Calculated properties

[DFT-PBE] hexagonal LiNi6AsP3 (P-6m2, No. 187): formation energy per atom = -0.5 eV/atom
[PET-OMat-S (machine-learned potential)] tetragonal Mn2HgSi (P4/mmm, No. 123): formation energy per atom = 0.0 eV/atom
[optB88-vdW] rhombohedral copper aluminum oxide (CuAlO2) (R-3m, No. 166) (remark: doubtful: it includes the strain energy of another functional's geometry): formation energy per atom = -2.1 eV/atom
[DFT-r2SCAN] tetragonal MnPtNi6 (P4/mmm, No. 123) (remark: doubtful: it includes the strain energy of another functional's geometry): formation energy per atom = -0.1 eV/atom